DFT results

PET-OMat-S (machine-learned potential) gives PtIn2 (I4/mcm) an energy of formation of -0.4 eV per atom.
revPBE gives GaAlNSb (Pmm2) a density of states at the Fermi level of 0.308 states/eV per atom and a mean Fermi velocity of 7.635 10⁵ m/s.
DFT (PBEsol) predicts that MgLuIn3Tl3 (P-4m2) (+0.5% isotropic strain within the (001) plane) has a volume of 25 Å³ per atom.
MACE-MPA-0+D3(BJ) (machine-learned potential) gives cristobalite-type boron phosphate (I-4) a lowest optical phonon at the zone centre (negative if imaginary) of 226.3 cm⁻¹.
rVV10 predicts that Ge2SbInS5 (P3m1) has a volume of 23 Å³ per atom.
r2SCAN meta-GGA gives ReMoO6 (P4mm) an elastic constant C33 of 227.7 GPa, an elastic constant C44 of 64.20 GPa, a Poisson's ratio (Hill average) of 0.284, a longitudinal speed of sound in a polycrystal of 7.485 km/s, a transverse speed of sound in a polycrystal of 4.109 km/s and an elastic Debye temperature of 572.0 K.
DFT (PBE) predicts that YSc2N3 (P-3m1) has an energy of formation of -1.8 eV per atom.
EAM (force field) predicts that NiAg (P4/mmm) has a volume of 15 Å³ per atom.
WC gives NbP (P-6m2) (-1.5% biaxial strain in the (0001) plane) a density of states within about 0.2 eV of the Fermi level of 0.213 states/eV per atom and a mean Fermi velocity of 3.144 10⁵ m/s.
GFN1-xTB (tight binding) gives Co4GeSi3 (R3) a volume of 12 Å³ per atom.
DFT-LDA gives Li3In2 (R-3m) a density of states within about 0.2 eV of the Fermi level of 0.220 states/eV per atom.
DFT (PBEsol) predicts that a 2D sheet of bismuth selenide (strained +3.2% along both in-plane axes) has an electron affinity of 4.8 eV.